First-principles data

formula  case  theory  mean Hf bond length inside a domain [Å]  mean Zr bond length inside a domain [Å]  mean bond distance around Hf atoms at the domain wall [Å]  mean bond distance around Zr atoms at the domain wall [Å]  Hf mean bond length (moving domain wall, transition state) [Å]  Zr mean bond length (moving domain wall, transition state) [Å]
the 180° domain wall on (100) in polar orthorhombic (Pca21) Hf0.5Zr0.5O2  with the tetragonal pattern kept and the polar layers in register, cations ordered in planes that alternate along c, at +1% biaxial strain across the polar axis  r2SCAN+rVV10  2.154  2.169  2.147  2.169  2.182  2.161